First-principles data

## clean Pt(111), reaction Hf(MeCp)2Me2 → Hf(MeCp)Me2* + MeCp* (Hf(MeCp)2Me2 = dimethylbis(methylcyclopentadienyl)hafnium), in-plane cell area 1.07 nm²
rev-vdW-DF2//r²SCAN+rVV10 results
remark: not checked against measurements; its electronic state is in doubt
energy change from isolated reactants to adsorbed products, surface annealed: -3.32 eV

## the reaction OSiO* → SiO* + O* on Si-terminated PtSi(011) (axes b < a < c)
r²SCAN+rVV10//rev-vdW-DF2 results
remark: not checked against measurements; the surface itself rearranges
energy of reaction with all species adsorbed separately: 1.44 eV

## α-cristobalite SiO2(101) with 4.9 single silanols per nm², etch step (*O)3Ti(OH) + HF(g) → (*O)3TiF + H2O(g) (HF replacing OH; Ti in place of the reacting Si atom), 1.63 nm² cell
HSE06-D3(BJ)//r²SCAN+rVV10 with a ωB97M-V cluster correction results
remark: not checked against measurements
reaction energy from separated reactants to separated products: -0.41 eV
reaction energy from separated reactants to adsorbed products: -1.09 eV
desorption energy of the gas-phase product: 0.68 eV

## elementary step CH3CHC(O)CHCHCHCH* + * → CH3CHC(O)CHCHCHC* + H* on Ir(111)
rev-vdW-DF2 results
remark: not checked against measurements
energy of reaction with all species adsorbed separately: 0.02 eV

## clean amorphous HfO2 surface, etch step *OH + *OH → *O + H2O(g) (H2O forming from OH and a neighbouring OH; once the site has reacted with 2 HCl), 1.19 nm² slab cell
RPBE//r²SCAN+rVV10 results
remark: not checked against measurements; one patch of a glass that a learned potential made; the initial surface may have a lower form
reaction energy with the separated products as the final state: 1.31 eV
reaction energy with the adsorbed products as the final state: 0.85 eV

## clean W(110), reaction MoOF4 → MoF4* + O* at a full inhibitor layer of butanethiol (bound by BuSH → C4H9* + S* + ½ H2; 2.7 per nm²), in-plane cell area 1.48 nm²
rev-vdW-DF2//r²SCAN+rVV10 results
remark: not checked against measurements; the inhibitors move aside, over an unknown barrier
reaction energy from the separated reactants to the adsorbed products: -2.11 eV

## step from cyclo[C(C(C)(CH2))CCC(CH3)(O)CHCH]* and O* (initial state) to cyclo[C(C(C)(CH))CCC(CH3)(O)CHCH]* and OH* (final state) on the Ru(10-11) facet
RPBE//rev-vdW-DF2 results
remark: not checked against measurements
energy of reaction with all species adsorbed separately: 0.78 eV

## surface step CH3CH(CH3)O* + NH3* → CH3CH(CH3)OH* + NH2* on the N/Ti-terminated (100) face of TiN
RPBE//rev-vdW-DF2 results
remark: not checked against measurements
energy of reaction with all species adsorbed separately: 0.93 eV

## elementary step CH3C(CH2)N* + * → CH3C(CH)N* + H* on Mo(111)
rev-vdW-DF2 results
remark: not checked against measurements
energy of reaction with all species adsorbed separately: -0.63 eV

## reaction Ni(CH2CCH2)(Cp)* → Ni(Cp)* + CH2CCH2* on Si-terminated NiSi2(111)
r²SCAN+rVV10//rev-vdW-DF2 results
remark: this method puts whole depositions too far uphill
energy of reaction with all species adsorbed separately: -0.72 eV

## NH2* + O* → NH* + OH* on the Mo/N-terminated β-Mo2N(001) surface
rev-vdW-DF2 results
remark: not checked against measurements
energy of reaction with all species adsorbed separately: 0.08 eV

## cleavage of hydrogen from surface-bound SiH2, with SiH and H both staying adsorbed, on tetragonal MoSi2(112) terminated by silicon
RPBE//rev-vdW-DF2 results
remark: not checked against measurements; the surface itself rearranges
energy of reaction with all species adsorbed separately: -0.25 eV

## reaction cyclo[CH2CHCHCHCHCH]* → C6H6* + H* on Si-terminated tetragonal WSi2(112)
RPBE//rev-vdW-DF2 results
remark: not checked against measurements
energy of reaction with all species adsorbed separately: -0.29 eV

## reaction Ni(Me-amd)2* + H* → Ni(Me-amd)* + HMe-amd* on Al/Ni-terminated NiAl(110), HMe-amd: N,N'-dimethylacetamidine, Me-amd: N,N'-dimethylacetamidinate
RPBE//rev-vdW-DF2 results
remark: this method puts whole depositions too far uphill
energy of reaction with all species adsorbed separately: 0.22 eV

## P-doped amorphous SiO2 (PSG) with eight Si atoms for every P atom (simulation cell Si32P4O74), reaction Si-O + HBr → Si-Br + H-O of one molecule with one Si-O bond, averaged over 3 representative bonds
r²SCAN on r²SCAN+rVV10 geometries results
remark: the same calculation in r2SCAN+rVV10 missed its lab check on reaction energies; the glass is a bond-switching model; at some sites the attacked bond doesn't fully break
overall reaction energy from the free gas molecule and guest-free glass to the product (negative if downhill): 1.41 eV

## otherwise clean Si(001)-2×1, with one C atom just under the site, reaction PH2* → PH* + H* (decomposition of an adsorbed fragment; the group's H moves to a surface Si atom that is three or more bonds from its site, and its P atom bonds to a surface Si atom that is two bonds from its site) at the two atoms of one dimer (Si-PH2 and Si-H), 2.36 nm² cell
RPBE//r²SCAN+rVV10 results
remark: not checked against measurements; the initial surface has a lower form
energy change of the reaction: -1.30 eV
reaction energy to the product at the most stable site found: -1.36 eV

## amorphous SiO2 containing one OH for every six silicon atoms (simulated as Si36O75H6), reaction Si-OH + HCl → Si-Cl + H2O of one molecule with one Si-OH bond, one typical bond, r(Si–O) = 1.62 Å, CN(attacked Si) = 4 O, CN(leaving O) = 1 H + 1 Si, θ at O = 122° relative to the bond
r²SCAN+rVV10 results
remark: this method missed its lab check on reaction energies; the glass is a bond-switching model
reaction energy E_rxn (w.r.t. the isolated molecule and bare glass, by-product outgassed, negative if downhill): 0.35 eV

## rearrangement of adsorbed Ta(NH2)F5 to adsorbed Ta(HF)(NH)F4 on the N-terminated (10-11) surface of ε-TaN
rev-vdW-DF2 results
remark: this method puts whole depositions too far uphill; a bond is so stretched that an adsorbate may be little more than its pieces
energy of reaction with all species adsorbed separately: 0.56 eV

## a-TiO2 with an OH site density of 4.1 sites/nm², reaction [C4H12NSi]* + Ru(tmm)(CO)3 → [C4H12NSi]Ru(tmm)(CO)2* + CO (Ru(tmm)(CO)3 = tricarbonyl(trimethylenemethane)ruthenium) at a full inhibitor layer of bis(dimethylamino)dimethylsilane (bound by SiMe2(NMe2)2 + H* → SiC4H12N* + C2H7N; 2.0 per nm²), in-plane cell area 1.46 nm²
HSE06-D3(BJ)//r²SCAN+rVV10 results
remark: not checked against measurements; one patch of a glass that a learned potential made
reaction energy from the separated reactants to the adsorbed products: 0.45 eV
reaction energy from the separated reactants to the separated products: 0.66 eV

## clean Cu(111), reaction HfCp(NMe2)3 → C11H22HfN3* + H* (by C-H scission; HfCp(NMe2)3 = (cyclopentadienyl)tris(dimethylamido)hafnium) at a full inhibitor layer of diethyl sulfide (bound by Et2S → C4H9S* + ½ H2; 2.7 per nm²), in-plane cell area 1.48 nm²
rev-vdW-DF2//r²SCAN+rVV10 results
remark: not checked against measurements; a product has no bond to the surface, and might desorb
reaction energy from the separated reactants to the adsorbed products: 0.62 eV

## the reaction RhO(CH2CHCH2)* → RhO* + CH2CHCH2* on Rh(111)
RPBE//rev-vdW-DF2 results
remark: this method puts whole depositions too far uphill
energy of reaction with all species adsorbed separately: 0.70 eV

## AlH(Me-amd)* decomposition to AlH* and Me-amd* over Al/Rh-terminated RhAl(110), Me-amd: N,N'-dimethylacetamidinate
RPBE//rev-vdW-DF2 results
remark: this method puts whole depositions too far uphill
energy of reaction with all species adsorbed separately: 1.52 eV

## tetragonal SrTiO3(001) exposing a bare TiO2 surface plane, etch step HCl(g) → Cl (on 1 Ti) + H (on 1 O) (HCl splitting its H-Cl bond, starting over Ti and O), 1.21 nm² slab cell
HSE06-D3(BJ)//r²SCAN+rVV10 results
remark: not checked against measurements
reaction energy referenced to the separated reactants: -1.97 eV

## CH3N* → CH3* + N* on the Hf/N-terminated HfN(100) surface
optB88-vdW//rev-vdW-DF2 results
remark: not checked against measurements; the program warned about an electronic state
energy of reaction with all species adsorbed separately: 0.38 eV